Calculated properties

the reaction Al(C2H5)3* → Al(C2H5)2* + C2H5* on Al-terminated γ-TiAl(110) precovered with 6.6 I per nm², 1.37 nm² cell
functional: harmonic transition-state theory on rev-vdW-DF2
remark: this method missed its lab check on clean surfaces' barriers; the surface itself rearranges; may include a further rebuilding of the surface; only an estimate, as no saddle converged; may be too fast, as any rise to the separated fragments isn't counted
log10 of the forward rate coefficient in s⁻¹ at 200 °C: -4.5
log10 of the forward rate coefficient in s⁻¹ at 300 °C: -1.9
log10 of the forward rate coefficient in s⁻¹ at 400 °C: -0.1
common logarithm of the reaction probability per surface collision from the gas phase at 300 °C, layer blocking not included: -13.7

amorphous oxide of In and Zn in the atomic ratio 1:3, Zn atom (bonded to 4 O; 3.31 Å from the defect) at an O vacancy (charge +2; the missing O was bonded to 1 In and 4 Zn; nearest metals Zn at 2.0 Å, Zn at 2.1 Å, Zn at 2.3 Å, In at 2.4 Å and Zn at 3.0 Å)
functional: r²SCAN
remark: such values missed their lab check; a learned potential made the glass; includes a lasting rearrangement of the glass
zinc-67 quadrupolar coupling C_Q: 13.6 MHz
η (EFG): 0.75